a substrate-free ZrO2 film 6 cation layers thick, cut parallel to the (100) plane of the monoclinic P21/c crystal (with 1 NH3 taken up on each face per 28 Å² cell) was studied in r²SCAN+rVV10 (remark: not checked against measurements), where its surface stress σs parallel to the 5.23 Å side of the cell (+ tensile, − compressive) equals 0.84 N/m, its in-plane surface stress normal to the 5.23 Å lattice vector (positive = tensile) equals -1.37 N/m and its absolute value of the shear surface stress τxy with x parallel to the 5.23 Å lattice vector equals 0.19 N/m.